[r²SCAN+D3(BJ)-ATM] Ba2Ag2SeTeF2 (P4mm), biaxially strained by +3% in the (100) plane, cell otherwise fixed: energy relative to the unstrained cell = 14.40 meV/atom, mean in-plane stress, positive in tension = 3.060 GPa